First-principles data

According to DFT-PBEsol, Pd4SiGe (space group P-6m2) (on the lattice of Co4SiGe) has a near-Fermi-level density of states (DOS, window half-width ≈ 0.2 eV) of 0.314 states/eV per atom.

According to DFT-PBE, SnSi4Ge5 (space group R3m) (+1.6% uniaxial strain along [0001], other dimensions held) has a near-Fermi-level density of states (DOS, window half-width ≈ 0.2 eV) of 0.074 states/eV per atom.

At the DFT-PBE level, Au2GaAl3 (space group Pmmm) shows an enthalpy of formation of -0.1 eV atom⁻¹.

At the DFT-PBEsol level, CdAs2O6 (space group P-31m) (+1.5% biaxial strain in the (0001) plane, other dimensions held) shows a frequency of the lowest Γ-point optical mode (negative values denote imaginary frequencies) of 123.2 cm⁻¹, an average electronic part of the relative permittivity of 4.318, an isotropically averaged refractive index n(λ → ∞) of 2.078 and a birefringence n∥ − n⊥ relative to the optic axis of -0.181.

According to DFT-PBE, HgMnS2 (space group #156) has a near-Fermi-level density of states (DOS, window half-width ≈ 0.2 eV) of 0.035 states/eV per atom, a spin polarization ratio near the Fermi energy of 37.50 % and a maximum spin magnetic moment on a single atom of 4.253 μB.

According to DFT-PBE, Pb2Hf2N3F3 (space group #47) (at 12 GPa) has a lattice parameter a of 3.968 Å, a unit cell dimension b of 4.149 Å, a cell parameter along the c axis of 8.498 Å, a D_calc of 10.33 g/cc, an average nearest-neighbor distance of 2.213 Å and a shortest Hf–neighbor distance in the first coordination shell of 2.002 Å.

At the DFT-PBEsol level, SiSe2 (space group C2) (+2% biaxial strain in the (001) plane) shows an electron effective mass of 0.47 m0.

According to SevenNet-l3i5 (machine-learned potential), BaSrCuO3 (space group #12) (C2/m order with 44% unlike pairs) has an enthalpy of formation of -2.0 eV atom⁻¹.

According to DFT-PBEsol, TaMoO4 (space group #113) has an enthalpy of formation of -2.4 eV atom⁻¹.

According to PBE0@PBE, SrAl2SnO6 (space group #146) has a computed direct gap Eg,dir of 4.485 eV.

According to DFT-PBE, Ti2HfCN2 (space group #156) (+1% biaxial strain in the (0001) plane) has a computed bandgap energy of 0.0 eV.

According to revPBE+D3(BJ), InAlS3 (space group #8) (-2% uniaxial strain along [010]) (remark: doubtful) has a hole effective mass (harmonic mean over directions) of 0.596 m0.